Simulation summary

1. Tl2O2ClBr (Pmm2), sheet, 1 layer: SevenNet-0+D3(BJ) (machine-learned potential) cleaving energy 0.22 J m-2
2. SrNi$_{2}$Ga$_{2}$ (P4/nmm), (1 0 0)-oriented surface, thickness t = 4.2 Å: PBEsol+DMFT largest local d moment surviving at long times in the paramagnet 0.062 μB, maximum equal-time d-shell moment 0.971 μB, mass enhancement m*/m 1.245
3. Li2ZnSi (P63/mmc), (0001) surface, 16.3 Å film: r²SCAN+D3(BJ) (remark: doubtful) work function φ 2.22 eV
4. CrSeBr, S substituting for Se in a sheet, 1 in 12: HISS theoretical max. energy gap near E$_{F}$ 1.817 eV, theoretical energy gap between occupied and unoccupied states 1.817 eV, total spin magnetic moment of the cell 36 μB, maximum site-projected spin moment 3.108 μB
5. Nb$_{4}$GeC$_{2}$Sb (P$\bar{6}$m2): PET-OMAD-S (machine-learned potential) isotropic shear modulus μ (Hill approximation) 84.96 GPa, VRH Young's modulus 219.5 GPa, elastic constant C$_{11}$ 265.6 GPa, elastic constant C$_{12}$ 118.0 GPa, elastic constant C$_{13}$ 137.9 GPa, elastic constant C$_{33}$ 263.7 GPa
6. Ba$_{2}$InSe$_{4}$ (P2$_{1}$/m): HSE06 hybrid DFT theoretical electronic band gap 0.00 eV
7. GeSb$_{2}$Te$_{4}$ (R3m), Cd replacing Sb (site 1 of 2), 1 out of 8: vdW-DF-cx (remark: doubtful: it includes the strain energy of another functional's geometry) energy of substitution -0.30 eV
8. AgAl$_{3}$As$_{2}$Te$_{2}$ (P$\bar{4}$m2): PET-OMat-S (machine-learned potential) V/N 27.3 Å3/atom